Computed values

Task: estimate the optB88-vdW//rev-vdW-DF2 result for AlF3 on Al/Ru-terminated RuAl(110) (remark: the same calculation in rev-vdW-DF2 missed its lab check on binding energies).
Answer: ΔG of adsorption at 200 °C and a pressure of 10 Pa, harmonic adsorbate model -0.47 eV, ΔG of adsorption at 300 °C and a pressure of 10 Pa, harmonic adsorbate model -0.23 eV and ΔG of adsorption at 400 °C and a pressure of 10 Pa, harmonic adsorbate model 0.01 eV

Q: What does r²SCAN on r²SCAN+rVV10 geometries give for a C atom (in C3NiO3; bonded to O and Ni, and to Pt of the surface; one of 2 alike) of the adsorbed product of the step Ni(CO)4 → Ni(CO)3* + CO* on bare Pt(111) (coverage 0.94 per nm²) (remark: the program warned about the relaxation's electronic state; the product may have lower forms)?
A: The Bader charge on C in the ground state is 0.95 e, the Bader charge on C in the core-hole state, including the charge of the hole is 0.26 e and the screening electrons gained by the adsorbate with the core hole (Bader count, which overstates charge transfer) is 1.04.